FeSi-type ruthenium monosilicide, palladium on the silicon site (PdSi), x_Pd = 6.25% / DFT (r2SCAN) / calculated gap between filled and empty levels 0.000 eV
Rh2In2Sn (P4/mbm), (100) surface, 10.6 Å film / DFT (r2SCAN) / mean distance to the nearest neighbour 2.643 Å / distance between the film's outermost nuclei 9.072 Å / shortest distance between two atoms 2.571 Å
Cu2HgSnSe2Te2 (C2, No. 5) / DFT (r2SCAN) / lattice constant a 13.32 Å / lattice constant b 6.064 Å / lattice constant c 6.054 Å / β of the conventional cell 116.4 °
HfIrNi2Ge2 (P4mm, No. 99) / hybrid DFT (HSE06) / calculated band gap 0.0 eV
Ca2Al2O5 (Ima2), Co substituting for Ca, 1 in 8 / PBEsol+U / calculated widest gap near the Fermi level 3.012 eV / calculated gap between filled and empty levels 3.012 eV
Ba2PdZn4Ge3 (C222, No. 21), aluminum on the zinc site (AlZn) (site 3 of 3), 1 of 12 replaced / hybrid DFT (HSE06) / density of states within about 0.4 eV of the Fermi level 0.226 states/eV per atom
CeNi2Si2 (I4/mmm, No. 139), (100) face, 4.0 Å thick layer / DFT (PBEsol) / work function 4.1 eV
BaLaPt8B2 (P6/mmm, No. 191), neutral boron-on-platinum antisite (BPt) (6-fold site), 36-atom supercell, elemental reference states / DFT (PBEsol) / defect formation energy 1.7 eV
VSn (I4/mmm, No. 139) / hybrid DFT (HSE06) / density of states within about 0.2 eV of the Fermi level 0.422 states/eV per atom / mean Fermi velocity 5.159 10⁵ m/s
La2IrAg (R-3m, No. 166), (11-20) face, 6.3 Å thick layer / HISS (remark: doubtful: it includes the strain energy of another functional's geometry) / surface energy 0.9 J/m2
Mg2ZrO4 (C2/m), (010) surface, 8.3 Å film / HISS+SOC / ionization energy 5.9 eV
Au2Ag6Sb (Immm), (010) surface, 8.7 Å film / HISS / density of states within about 0.2 eV of the Fermi level 0.241 states/eV per atom
BaAlSnH (P3m1, No. 156), (11-20) face, 9.1 Å thick layer / hybrid DFT (HSE06) / ionization energy 4.0 eV
BaMo2F8 (Immm) / WC (remark: not the ground state; doubtful: it includes the strain energy of another functional's geometry) / energy of formation -2.7 eV/atom
UCu2Ge2 (I4/mmm, No. 139), yttrium on the uranium site (YU), 1 of 5 replaced / DFT (PBEsol) / density of states within about 0.4 eV of the Fermi level 1.168 states/eV per atom / spin polarisation near the Fermi level 71.70 % / net spin moment of the cell 10.07 μB / largest spin moment on one atom 2.129 μB
PtAuAl4 (P4/mmm), Cd substituting for Al, 1 in 16 / DFT (r2SCAN) / density of states within about 0.4 eV of the Fermi level 0.345 states/eV per atom
o-silicon diphosphide (Pnma, No. 62), ultrathin sheet, 2 ML / rVV10 / ionization energy 5.7 eV
Co8Ga (I4/mmm, No. 139), (001) face, 3.5 Å thick layer / DFT (r2SCAN) / surface energy 2.2 J/m2
YFe2BSi (I4mm, No. 107), (100) face, 5.6 Å thick layer / DFT (PBEsol) / density of states within about 0.2 eV of the Fermi level 0.796 states/eV per atom / largest spin moment on one atom 1.984 μB
CrB-type scandium monosilicide, iridium on the silicon site (IrSi), 1 of 14 replaced / r²SCAN+D3(BJ)-ATM / density of states within about 0.4 eV of the Fermi level 0.540 states/eV per atom
ZnIn2 (Fm-3m, No. 225), mercury on the indium site (HgIn), 1 of 16 replaced / DFT (r2SCAN) (remark: doubtful) / density of states within about 0.4 eV of the Fermi level 0.328 states/eV per atom
Sc4Au3In (R-3m, No. 166) / HSE03 / density of states within about 0.4 eV of the Fermi level 0.564 states/eV per atom
LaNbO4 (P2/c), neutral Nb vacancy, 24-atom cell / DFT (PBEsol) / net spin moment of the cell 5 μB / largest spin moment on one atom 0.808 μB
D022 vanadium trialuminide (I4/mmm, No. 139) / rev-vdW-DF2 / density of states within about 0.4 eV of the Fermi level 0.291 states/eV per atom